Computed values

Task: estimate the DFT-r2SCAN result for CrVO4-type indium phosphate [No. 63].
Answer: ρ 4.78 g/cm³, energy relative to competing phases -60 meV per atom and cohesive energy (E_coh) 5.11 eV per atom
Measurements on it find a density of 4.9 g/cm³ (orthorhombic, 298 K).